Computed values

Q: What does optB88-vdW give for Ir₄Hg₃Si (space group I4/mmm, No. 139)?
A: The density of states within about 0.2 eV of the Fermi energy is 0.689 states/eV per atom.

Task: estimate the HISS result for UBi₂ (uranium dibismuthide) (space group P4/nmm, No. 129) (remark: not the ground state).
Answer: density of states within about 0.2 eV of the Fermi energy 0.613 states/eV per atom, near-E_F spin polarization 1.27 % and largest on-site spin moment 2.845 μ_B
When it is measured, the ordered moment is 2.1 μB (for U, 80 K).

Task: estimate the DFT-LDA result for LuAgSi (space group P-62m).
Answer: density of states within about 0.2 eV of the Fermi energy 0.154 states/eV per atom

Q: What does r2SCAN meta-GGA give for L12 VPt₃ (+1% (001) biaxial strain)?
A: The density of states within about 0.2 eV of the Fermi energy is 0.916 states/eV per atom, the near-E_F spin polarization is 57.67 %, the largest on-site spin moment is 1.630 μ_B, the E(ε) − E(0) is 2.874 meV/atom and the average in-plane stress (tensile positive) is 3.239 GPa.
Experiment gives unstrained VPt3 (phase not stated) an ordered moment of 1 μB (for V, 1.7 K, atomically ordered).

Q: What does DFT (PBEsol) give for Ce₂Rh₃Al (space group R3̄m, No. 166) (lattice parameters set to La₂Rh₃Al values)?
A: The density of states within about 0.2 eV of the Fermi energy is 1.714 states/eV per atom, the near-E_F spin polarization is 31.67 %, the G_Hill is 36.30 GPa, the Young's modulus E in the Hill approximation is 97.60 GPa, the elastic stiffness coefficient c11 is 179.5 GPa and the elastic stiffness coefficient c12 is 38.64 GPa.

Task: estimate the DFT-LDA result for Zr₃C (space group P6₃22, No. 182) (remark: doubtful: the average over energy may be far from the value at the Fermi level itself, and can even change the other way).
Answer: density of states within about 0.2 eV of the Fermi energy 0.979 states/eV per atom

Task: estimate the OFR2 result for AgAl₅ (space group P4/mmm, No. 123).
Answer: density of states within about 0.2 eV of the Fermi energy 0.347 states/eV per atom

Q: What does revTPSS give for CoRhCl₆ (space group R3̄, No. 148) (at a pressure of 3 GPa)?
A: The density of states within about 0.2 eV of the Fermi energy is 0.880 states/eV per atom, the near-E_F spin polarization is -9.19 % and the largest on-site spin moment is 2.439 μ_B.